First-principles data

Zn3N2 (zinc nitride) (Fmmm), under uniaxial strain of -2.4% in the [001] direction
functional: PET-MAD-S 1.6 (machine-learned potential)
elastic strain energy: 6.781 meV atom⁻¹
uniaxial stress σ (positive in tension): -7.998 GPa

MoN4TiZr2 (P2/m), (100) plane strained biaxially by +3%, remaining dimensions unchanged
functional: PET-MAD-S 1.6 (machine-learned potential)
elastic strain energy: 30.98 meV atom⁻¹
average in-plane stress (tensile positive): 14.37 GPa

α-silver gallium oxide (R-3m), under uniaxial strain of -0.8% in the [0001] direction
functional: DFT (r2SCAN)
elastic strain energy: 1.050 meV atom⁻¹
uniaxial stress σ (positive in tension): -3.372 GPa

Mo4Cu3 (Fmmm), +3.6% uniaxial strain along [001], other dimensions held
functional: DFT (r2SCAN)
remark: doubtful
elastic strain energy: 15.29 meV atom⁻¹